isolated slab with 6 metal-atom layers built from bulk P21/c Hf₀.₅Zr₀.₅O₂ in the (100) orientation, 27 Å² in-plane cell with alternate Hf and Zr layers, 1 O replaced by 1 × 2 F at each of the two surfaces by r2SCAN+rVV10 (remark: not checked against measurements) => effective coordination number in cation layer 1 from the surface, averaged over both faces 5.5, effective coordination number in cation layer 2 from the surface, averaged over both faces 6.7, effective coordination number in cation layer 3 from the surface, averaged over both faces 6.8
isolated slab with 3 metal-atom layers built from bulk P21/c HfO₂ in the (1̄11) orientation, 4 H₂O adsorbed on each surface per 44 Å² cell by r2SCAN+rVV10 (remark: not checked against measurements) => effective coordination number in cation layer 1 from the surface, averaged over both faces 6.7, effective coordination number in cation layer 2 from the surface, averaged over both faces 6.8